Calculated properties

r2SCAN gives a free-standing [111] NW (diameter 1.56 nm) of RuAl [Pm3̄m] (74 atoms per repeat, as Al37Ru37, 300 K, current along the wire, by projection on atomic spheres) (remark: magnetic here, unlike the bulk, perhaps spuriously; functionals differ widely on its moments; the k-mesh may miscount a channel) a G_undercoordinated/G_total (ballistic) of 51.0 %.